First-principles data

compound	space group	system	functional	median MFP of heat-carrying phonons [nm]	median group velocity of heat-carrying phonons [km/s]	median τ$_{ph}$ (heat carriers) [ps]
Ni3In	P63/mmc	at 300 K	r2SCAN	13	2.4	4.8